{"formula": "Ga6PAs5", "sg": "#8", "case": "(010) surface plane, d_slab = 6.0 Å", "xc": "HSE06@PBE", "theoretical E_gap [eV]": 0.9}